bare (110) face of RuAl, surface Ru atom (bonded to H, 6 Al and 4 Ru, and to Si of the adsorbate; 0.1 Å above the adsorbate-free surface's top heavy atom; one of 2 alike) beside reacted SiH2Cl2 (split into ClSi (on Ru), 2 × H (on Ru) and Cl (on Al and Ru)), θ = 1.00 nm⁻²
functional: r2SCAN ΔSCF on r2SCAN+rVV10 geometries
remark: its lab check passed, but had no case like this; other products may be lower
Ru 3d5/2 chemical shift referenced to the substrate's own Ru 3d5/2 line: 0.36 eV
Ru 3d5/2 BE shift from the substrate line (initial-state part only): 0.23 eV
core-hole screening contribution to the Ru 3d5/2 BE shift relative to the substrate signal: 0.13 eV